Computed values

compound  system  functional  remark  result
an isolated pair of neutral Rb and La atoms  lowest electronic state found, the interaction energy over the bare nuclei's repulsion  scalar-relativistic r2SCAN  not checked against measurements; r2SCAN's free La atom has a configuration that isn't the lowest in CCSD(T)  screening function (1.8 Å apart) 0.000975; screening function (2 Å apart) 0.000560; screening function (2.2 Å apart) 0.000304; screening function (2.4 Å apart) 0.000154; screening function (2.6 Å apart) 6.94e-05; screening function (2.8 Å apart) 1.91e-05
neutral Na atom interacting with a neutral Si atom in vacuum  lowest-lying state found, rV(r)/(Z_1Z_2) in atomic units  scalar-relativistic r2SCAN  not checked against measurements  screening function (1.4 Å apart) 0.00602; screening function (1.5 Å apart) 0.00467; screening function (1.6 Å apart) 0.00351; screening function (1.8 Å apart) 0.00157; screening function (2 Å apart) 0.000120; screening function (2.2 Å apart) -0.000868
neutral As atom interacting with a neutral Kr atom in vacuum  lowest-lying state found, rV(r)/(Z_1Z_2) in atomic units  scalar-relativistic r2SCAN  not checked against measurements  screening function (3.5 Å apart) 9.47e-06; screening function (3.75 Å apart) 2.63e-06
neutral Ge atom interacting with a neutral In atom in vacuum  lowest-lying state found, rV(r)/(Z_1Z_2) in atomic units  scalar-relativistic r2SCAN  not checked against measurements  screening function (0.8 Å apart) 0.0162; screening function (0.9 Å apart) 0.0113; screening function (1 Å apart) 0.00776; screening function (1.1 Å apart) 0.00530; screening function (1.2 Å apart) 0.00364; screening function (1.3 Å apart) 0.00251
neutral Li atom interacting with a neutral Ir atom in vacuum  lowest-lying state found, rV(r)/(Z_1Z_2) in atomic units  scalar-relativistic r2SCAN  not checked against measurements; lacks spin-orbit coupling, which matters here  screening function (1.3 Å apart) 0.00232; screening function (1.4 Å apart) 0.00139; screening function (1.5 Å apart) 0.000708; screening function (1.6 Å apart) 0.000163; screening function (1.8 Å apart) -0.000729; screening function (2 Å apart) -0.00133
neutral Rh atom interacting with a neutral Ag atom in vacuum  lowest-lying state found, rV(r)/(Z_1Z_2) in atomic units  scalar-relativistic r2SCAN  not checked against measurements  screening function (0.8 Å apart) 0.0151; screening function (0.9 Å apart) 0.0102; screening function (1 Å apart) 0.00707; screening function (1.1 Å apart) 0.00500; screening function (1.2 Å apart) 0.00353; screening function (1.3 Å apart) 0.00246
neutral Na atom interacting with a neutral Bi atom in vacuum  lowest-lying state found, rV(r)/(Z_1Z_2) in atomic units  scalar-relativistic r2SCAN  not checked against measurements  screening function (0.25 Å apart) 0.166; screening function (0.3 Å apart) 0.128; screening function (0.35 Å apart) 0.101; screening function (0.4 Å apart) 0.0811; screening function (0.45 Å apart) 0.0655; screening function (0.5 Å apart) 0.0532
neutral Cs atom interacting with a neutral Os atom in vacuum  lowest-lying state found, rV(r)/(Z_1Z_2) in atomic units  scalar-relativistic r2SCAN  not checked against measurements; lacks spin-orbit coupling, which matters here  screening function (2 Å apart) 7.63e-05; screening function (2.2 Å apart) 1.12e-05; screening function (2.4 Å apart) -3.2e-05; screening function (2.6 Å apart) -5.89e-05
an isolated pair of neutral Kr and Sb atoms  lowest electronic state found, the interaction energy over the bare nuclei's repulsion  scalar-relativistic r2SCAN  not checked against measurements  screening function (3.5 Å apart) 1.2e-05; screening function (3.75 Å apart) 4.55e-06
neutral Zr atom interacting with a neutral Cs atom in vacuum  lowest-lying state found, rV(r)/(Z_1Z_2) in atomic units  scalar-relativistic r2SCAN  not checked against measurements; r2SCAN's free Zr atom has a configuration that isn't the lowest in CCSD(T)  screening function (3 Å apart) -4.6e-05
neutral Rb atom interacting with a neutral I atom in vacuum  lowest-lying state found, rV(r)/(Z_1Z_2) in atomic units  scalar-relativistic r2SCAN  not checked against measurements  screening function (0.3 Å apart) 0.121; screening function (0.35 Å apart) 0.0968; screening function (0.4 Å apart) 0.0763; screening function (0.45 Å apart) 0.0611; screening function (0.5 Å apart) 0.0500; screening function (0.6 Å apart) 0.0350
neutral Te atom interacting with a neutral Hg atom in vacuum  lowest-lying state found, rV(r)/(Z_1Z_2) in atomic units  scalar-relativistic r2SCAN  not checked against measurements  screening function (1.5 Å apart) 0.000982; screening function (1.6 Å apart) 0.000676; screening function (1.8 Å apart) 0.000304; screening function (2 Å apart) 0.000119; screening function (2.2 Å apart) 3.2e-05; screening function (2.4 Å apart) -1.28e-06